A V(W) (q = 0) center in ordered W0.5Mo0.5Te2 (#187) (pure-element reservoirs, 24-atom supercell) was studied in rev-vdW-DF2, where its formation energy equals 2.37 eV.
The (100) surface of Rb2S3 (rubidium trisulfide) (#36) (14.7 Å thick layer) was studied in PBE+D3(BJ), where its electron affinity equals 3.09 eV.
Within PBE+D3(BJ), As2SSb2Se2Te3 (#2) is found to have a lattice constant a of 4.013 Å, a lattice constant b of 6.979 Å, a lattice constant c of 9.736 Å, a density of 6.056 g/cm³, a mean distance to the nearest neighbour of 2.741 Å and a mean distance from S to its 3 nearest neighbours of 2.827 Å.
Within DFT (LDA), C substituting for N in RbWN2F (P4/mmm) (25% C) is found to have a density of states within about 0.4 eV of the Fermi level of 0.312 states/eV per atom.
Within DFT-PBE, a neutral Ga-on-Mg antisite in Mg3La3TlGa2 (P3) (27-atom cell, from the pure elements) is found to have a formation energy of -0.06 eV.
Within AM05, the (11-20) surface of Al2GaInN4 (#156) (6.5 Å thick layer) is found to have an electron affinity of 3.97 eV.
La substituting for Ba in Ba2NbTiO6 (P4/mmm) (25% La) was studied in SCAN, where its density of states within about 0.4 eV of the Fermi level equals 0.275 states/eV per atom.
A Sb(Si) center in SSeSi (#156) (site fraction 1/9) was studied in MS2 (remark: doubtful), where its net spin moment of the cell equals 0.482 μB and its largest spin moment on one atom equals 0.056 μB.
C3NbTa2 (#71) was studied in PET-OMat-S (machine-learned potential), where its volume equals 11.3 Å³ per atom.
Within HSE06@PBE, the (11-20) surface of wurtzite gallium arsenide (#186) (12.0 Å thick layer) is found to have a theoretical smallest direct gap of 1.892 eV. As measured, bulk GaAs (cubic, F-43m) has a band gap of 1.4 eV (298 K).
Within DFT-r2SCAN, a V(Ta) (q = 0) center in O4TaW (#113) (supercell size: 24 atoms) is found to have a density of states within about 0.4 eV of the Fermi level of 0.338 states/eV per atom.
A sheet of ZrPtSe2Te2 was studied in DFT-HSE06, where its theoretical band gap equals 0.80 eV.
The (101) surface of AuTl2 (#140) (4.4 Å thick layer) was studied in DFT-PBE, where its theoretical band gap equals 0.00 eV. Experimentally, bulk AuTl2 (CuAl2 type (C16), metastable, I4/mcm) has a band gap of 0 eV (a metal, no gap).
BN2Sc (#31) was studied in DFT-PBEsol, where its volume equals 8.6 Å³ per atom.
A V(W) (q = 0) center in CN2NbW2 (#187) (supercell size: 24 atoms) was studied in MS2 (remark: doubtful), where its density of states within about 0.4 eV of the Fermi level equals 0.223 states/eV per atom.
GaAl3As4 (Amm2) was studied in GFN1-xTB (tight binding), where its volume equals 22.2 Å³ per atom.